Task: estimate the ωB97M-V/SMD//B3LYP-D4 result for the aqueous oxidation of the Si-Si bond of SiH(OSiH3)2-SiH3 (a cluster model of silicon's native oxide) by peracetic acid (3 further explicit waters, etchant at 1 mol/L, multistep oxidation) (remark: this method missed its lab check).
Answer: Gibbs energy of the reactant complex relative to the separated reactants (25 °C) 28.1 kJ/mol, Gibbs energy of the first transition state relative to the separated reactants (Si-O forms and 2 H transfers, 25 °C) 65.7 kJ/mol, Gibbs energy of the intermediate relative to the separated reactants (adduct, 25 °C) 64.4 kJ/mol, Gibbs energy of the second transition state relative to the separated reactants (Si-O forms, Si-Si breaks, O-O breaks and 2 H transfers, 25 °C) 81.4 kJ/mol and Gibbs energy of the product complex relative to the separated reactants (25 °C) -532.5 kJ/mol

Q: What does CCSD(T)//ωB97X-D3(BJ) give for gaseous SiH2F2 (name: difluorosilane) (remark: the ion is at best metastable)?
A: The adiabatic electron affinity is -0.94 eV.

Task: estimate the HSE06 ΔSCF on r²SCAN geometries result for an In atom (with a share of the trapped electrons; neighbours O at 2.14, 2.17, 2.18 and 2.23 Å; nearest metal In at 2.70 Å; 1.75 Å from the defect) at an O vacancy (charge 0; the missing O was bonded to 2 In and 1 Zn; nearest metals In at 1.8 Å, In at 1.8 Å, Zn at 2.9 Å, Zn at 3.4 Å and Ga at 3.6 Å) in glassy InGaZnO4 (remark: not checked against measurements; a learned potential made the glass).
Answer: core-level In 3d binding-energy shift (relative to its element's mean in the defect-free film) -0.78 eV

Q: What does HSE06 ΔSCF on r²SCAN+rVV10 geometries give for a Co atom (bonded to 7 C) of intact adsorbed CoCp(CO)2 on clean α-Al2O3(0001) (coverage 0.73 per nm²) (remark: its lab check passed, but had no case like this; its calibration, in a metal, may not carry over; less sure, as electrons probably drifted into a level that the hole pulls down; less sure for a transition metal in a compound)?
A: The core-level Co 2p3/2 binding energy (from the vacuum level of the adsorbate-free surface, calibrated to one measured line) is 787.12 eV.

Q: What does PBE0-D3(BJ)//ωB97X-D3(BJ) give for the gas-phase dissociative ionization e⁻ + AsH(NMe2) → As(NMe2) + H⁺ + 2 e⁻ (remark: not checked against measurements; a ground state's spin is unsure)?
A: The thermochemical threshold energy at 0 K is 16.49 eV.

Task: estimate the harmonic transition-state theory on optB88-vdW//rev-vdW-DF2 result for CHCC* dissociation into CH* and C2* on the Al/Co-terminated CoAl(110) surface (remark: the same calculation in rev-vdW-DF2 missed its lab check on barriers; the program warned about an electronic state; the barrier may be too low, as DFT didn't follow the whole path).
Answer: log10 of the backward rate constant in s⁻¹ (300 °C, per site at unit coverages) 4.7

Task: estimate the transition-state theory on r²SCAN+rVV10 result for the reaction Na-O + H2O → Na-OH + H-O of one molecule with one Na-O bond in Na2Si2O5 with an amorphous structure (at one 2.2 Å bond picked for a low transition state and for a low product, with the attacked Na bonded to 3 O, and the leaving O to 1 Si and 2 Na at angles of 87° and 145° to the bond) (remark: not checked against measurements; a learned potential made the glass; other bonds change too; the search is unsure in glasses with a metal; rough, as the saddle's unstable mode wasn't resolved; the product is barely a minimum; no tunnelling or back reaction).
Answer: log10 of the rate constant in s⁻¹ (once the molecule is beside the bond, 400 °C) 10.7, log10 of the rate per bond in s⁻¹ (in equilibrium with the gas at 1 bar, 400 °C) 10.7, log10 of the rate constant in s⁻¹ (once the molecule is beside the bond, 900 °C) 11.6 and log10 of the rate per bond in s⁻¹ (in equilibrium with the gas at 1 bar, 900 °C) 9.2

Q: What does harmonic transition-state theory on r²SCAN+rVV10//rev-vdW-DF2 give for the dissociation of adsorbed SiH2F into adsorbed SiH2 and F on Mo(110) (remark: the same calculation in rev-vdW-DF2 missed its lab check on barriers)?
A: The log10 of the forward rate constant in s⁻¹ (200 °C) is 2.7, the log10 of the forward rate constant in s⁻¹ (300 °C) is 4.3, the log10 of the forward rate constant in s⁻¹ (400 °C) is 5.5 and the log10 of the backward rate constant in s⁻¹ (300 °C, per site at unit coverages) is 5.4.

Task: estimate the PBEsol result for an adsorbed Ru monomer on compressively strained Cu(111) (3%, biaxial) (remark: not checked against measurements).
Answer: hopping diffusion barrier in the easiest direction 0.039 eV

Q: What does HSE06 give for nitrogen vacancy near the interface of (1-100)-oriented GaN with SiO2 (1.8 Å into the GaN from interface 2, at a site bonded to 4 Ga) (remark: one site in one model; the defect moves or rebonds away from this site; a charge may be bound only by the small cell; this method missed its lab check)?
A: The transition level above valence band of GaN (+2/+1) is 0.40 eV, the transition level below conduction band of GaN (+2/+1) is 2.81 eV, the transition level above valence band of amorphous SiO2 (+2/+1) is 1.67 eV and the transition level below conduction band of amorphous SiO2 (+2/+1) is 5.80 eV.

Task: estimate the rev-vdW-DF2 on r²SCAN+rVV10 geometries result for one H2 molecule in densified a-SiO2 (at one cell's bottleneck, in a ring of 6 Si and 6 O atoms, centred 1.85 Å from the nearest atom of the undisturbed glass, closest contact H to O 2.06 Å) (remark: not checked against measurements; the glass is a bond-switching model).
Answer: barrier to permeation (highest point of the easiest path through the glass, relative to the free gas) 1.13 eV and barrier to diffusion (highest point of the easiest path through the glass, relative to the lowest site) 1.14 eV

Task: estimate the harmonic transition-state theory on optB88-vdW//rev-vdW-DF2 result for the dissociation of adsorbed CH3CH2CH2CH2 into adsorbed CH3CH2CHCH2 and H on Ru(0001) (remark: the same calculation in rev-vdW-DF2 missed its lab check on barriers).
Answer: log10 of the forward rate constant in s⁻¹ (200 °C) 11.6, log10 of the forward rate constant in s⁻¹ (300 °C) 11.8, log10 of the forward rate constant in s⁻¹ (400 °C) 12.0 and log10 of the backward rate constant in s⁻¹ (300 °C, per site at unit coverages) 7.3

Task: estimate the r2SCAN result for w-ZnO:Ca with Ca at 25% of cation sites ((0001) film at 0% biaxial strain, one quasi-random Zn36Ca12O48 cell) (remark: not checked against measurements).
Answer: static permittivity perpendicular to c (at fixed strain) 8.42 and static permittivity along c (at fixed strain) 10.42

Q: What does LDA give for monoclinic ZrO2 (P21/c) alloyed with Al and Mo at 12.5% and 6.25% of the metal sites, respectively (stress-free, one quasi-random Zr26Al4Mo2O64 cell) (remark: not checked against measurements)?
A: The shortest edge of the pseudocubic cell is 5.037 Å, the middle edge of the pseudocubic cell is 5.085 Å and the longest edge of the pseudocubic cell is 5.257 Å.

Q: What does ωB97M-V//ωB97X-D3(BJ) give for the gas-phase ion-pair formation e⁻ + InMe(OEt) → In(OEt)⁺ + CH3⁻ + e⁻ (remark: not checked against measurements)?
A: The thermochemical threshold energy at 0 K is 8.79 eV.

Task: estimate the one-shot HSE06 on r²SCAN+rVV10 orbitals and geometries result for a free-standing (100) film of 6 cation layers cut from antipolar orthorhombic (Pbca) Hf0.5Zr0.5O2 (indexed on a 10.0 × 5.2 × 5.1 Å cell, Hf and Zr in alternate planes, with 2 × (O replaced by NH) on each face per 27 Å² cell) (remark: not checked against measurements; sensitive to the arrangement of H; the k-mesh can miss a band edge).
Answer: electron affinity (from the bulk band edge, mean of both faces) 1.35 eV

Task: estimate the PBEsol + Boltzmann transport with a constant relaxation time result for antiperovskite AlLa3N (#221) (r2SCAN structure) (remark: the same calculation in r2SCAN missed its lab check on Hall coefficients for a constant mean free path; without dispersion, so weakly bound layers or chains may lie too far apart).
Answer: ordinary weak-field Hall coefficient at 295 K (negative if electron-like) -0.003 ×10⁻¹⁰ m³/C

Task: estimate the PBEsol result for the Σ5 (210) symmetric tilt grain boundary about the [001] axis in L12 Al3Sc, with Ta substituting for Sc (0.89 solute atoms per nm²) (remark: not checked against measurements).
Answer: segregation energy from the same sort of site in bulk Al3Sc (negative if bound) (most stable site) -0.14 eV

Q: What does PBE0-D3(BJ) on r²SCAN+rVV10 geometries give for the reaction Si-CH3 + HCl → Si-Cl + CH4 of one molecule with one Si-CH3 bond in amorphous SiCN:H dielectric whose H atomic fraction is 39% (represented by Si36N22C28H54) (at one 1.87 Å bond picked for a low transition state, with the attacked Si bonded to 1 N and 3 C, and the leaving C to 3 H and 1 Si at angles of 111°, 111° and 112° to the bond) (remark: barely checked against measurements; the glass is a bond-switching model; probably about 0.2 eV too low, to judge by coupled cluster on molecules; the highest of 2 saddles; a higher saddle may lie on the way)?
A: The transition-state energy (relative to the free gas and the empty glass) is 0.67 eV and the activation barrier (from the molecule's lowest state beside the bond) is 0.94 eV.

Task: estimate the PBEsol result for polar Pca2₁ HfO2 containing Sc on 12.5% of cation sites together with compensating O-site vacancies on 3.12% of O sites ((001) film at -2% biaxial strain, one quasi-random Hf28Sc4O62 cell, single domain, axis 1 the long one and 3 along the polarization as counted from fluorite) (remark: not checked against measurements).
Answer: piezoelectric constant d33,f of a clamped film (along its normal) -1.23 pm/V

Q: What does rev-vdW-DF2 give for PFO on the (211) surface of rhodium?
A: The net Bader charge on the adsorbate is -0.28 e, the work function change on adsorption (one adsorbate per 1.07 nm²) is 0.27 eV and the highest harmonic wavenumber of the adsorbate is 866 cm-1.

Q: What does HSE06 give for an O dopant on a C site paired with a vacancy on the Si sublattice in 3C-SiC (#216) (3C polytype, charge +1, spin 3/2, about C3v symmetry, nucleus: C with 3 Si at 1.84 to 1.85 Å, with the most spin, mean of 3 alike) (remark: a state with opposed spins is lower; not HSE06's ground state)?
A: The isotropic ¹³C hyperfine coupling a is 34.8 MHz, the axial ¹³C hyperfine coupling b (A∥ = a + 2b) is 21.5 MHz, the net spin on the atom (in its Voronoi cell) is 0.771 electrons, the net s spin on the atom (in its PAW sphere) is 0.027 electrons and the net p spin on the atom (in its PAW sphere) is 0.365 electrons.

Task: estimate the scalar-relativistic r²SCAN result for the hydrogen–bismuth neutral-atom pair in isolation (lowest electronic state found).
Answer: highest occupied orbital energy (1.3 Å apart) -5.55 eV, highest occupied orbital energy (1.4 Å apart) -5.52 eV and highest occupied orbital energy (1.5 Å apart) -5.50 eV

Task: estimate the PBEsol on r²SCAN+rVV10 geometries result for a t-HfO2 (100) slab in vacuum (P42/nmc, 8 cation layers) (indexed on a 3.6 × 3.6 × 5.2 Å cell, with 1 × (O replaced by 2 F) on each face per 37 Å² cell) (remark: not checked against measurements; it may have no barrier to the lower form; rough, as the bare film leaves this phase; only metastable).
Answer: energy change from the bare film (per O replaced by 2 F, taking up HF and giving off H2O, negative if favorable) -1.986 eV

Q: What does LAK give for NiYSi3 (#65) (r2SCAN structure, axes a < c < b)?
A: The ballistic conductance per area (across the (111) plane) is 0.419 ×10¹⁵ S/m².

Q: What does ωB97M(2) with measured sublimation enthalpies and rev-vdW-DF2's formation energy of the solid give for the reaction Ti(N(CH3)2)2Cl2(g) + 4 SiHCl3(g) → TiSi2(s) + 2 SiCl4(g) + 2 CH3NCH2(g) + 6 HCl(g) (remark: the same calculation in ωB97M-V missed its lab check)?
A: The reaction enthalpy at 298 K is 6.70 eV.

Task: estimate the PBEsol result for a perovskite SrTiO3 supercell of 8 formula units with 2 Ti replaced by Y and 1 O removed (lowest arrangement found, stress-free, space group P1) (remark: not checked against measurements).
Answer: lowest zone-center optical phonon (39-atom cell, no LO-TO splitting) 50 cm-1 and highest zone-center optical phonon (39-atom cell, no LO-TO splitting) 809 cm-1

Task: estimate the ωB97X-D3(BJ) result for gaseous Me2SO2⁻ (doublet, in loosely held pieces, anion of: dimethyl sulfone) (remark: the ion is at best metastable).
Answer: zero-point energy 2.069 eV

Task: estimate the PBE0-D3(BJ) result for the gas-phase reaction Zr(NMe2)3(OiPr) → Zr(NMe2)2(OiPr) + NMe2.
Answer: Zr-N distance to the leaving ligand in the reactant 2.047 Å, total Wiberg-Mayer bond order to the leaving ligand 0.95, relaxed force constant of the bond that breaks 281 N/m, Bader charge on the leaving ligand in the reactant -0.59 e and electronic dissociation energy to unrelaxed fragments 387 kJ/mol

Task: estimate the r²SCAN+rVV10 result for the reaction GeH4(g) → GeH3* + H* (dissociative adsorption) at the two atoms of one dimer (bare Si and bare Si) on 2×1 reconstruction of the clean Si(001) surface (2.36 nm² cell).
Answer: length of the new Ge-Si bond in the product 2.38 Å and length of the new H-Si bond in the product 1.49 Å

Q: What does r²SCAN+rVV10//rev-vdW-DF2 give for the reaction MoO(NH)Cl3* → MoO(HCl)NCl2* on Mo/N-terminated β-Mo2N(001) (remark: this method puts whole depositions too far uphill)?
A: The reaction energy (each species adsorbed separately) is 1.54 eV.

Task: estimate the PBEsol + dilute-defect thermodynamics result for Ru on Al's site in RuAl (Pm-3m) (remark: not checked against measurements).
Answer: effective formation energy at low temperature (stoichiometric crystal) 1.14 eV